First-principles data

Q: What does r²SCAN give for InP (F-43m) (under uniaxial compression along [110], all other stress components relaxed) (remark: past the first instability in r2SCAN)?
A: The lowest elastic wave modulus when strained 14% in compression is -2.4 GPa, the lowest elastic wave modulus when strained 16% in compression is -6.8 GPa and the lowest elastic wave modulus when strained 18% in compression is -10.9 GPa.

Task: estimate the r²SCAN result for TiN (Fm-3m) ([100] tensile deformation with full transverse and shear relaxation).
Answer: smallest Christoffel matrix eigenvalue ρv² over all directions at 7.5% tensile strain 126.6 GPa